DFT results

Calculations on a Zn atom (bonded to 5 O; 3.18 Å from the defect) at an O vacancy holding two H (charge +2; as one H on metal and a hydroxyl; the missing O was bonded to 2 In and 2 Zn; nearest metals Zn at 1.9 Å, In at 2.4 Å, Zn at 2.7 Å, In at 2.7 Å and Zn at 3.1 Å) in amorphous In-Zn oxide (In:Zn = 1:2) with DFT-r2SCAN (remark: not checked against measurements; a learned potential made the glass; without the cell's charged background, about 0.2 eV higher per unit of positive charge; with the core hole its sign may differ) yield a Zn 1s BE shift (initial state only) vs. mean Zn BE of the defect-free film of 0.21 eV and an initial-state ΔBE(Zn 1s) vs. the same atom without the defect of 0.10 eV.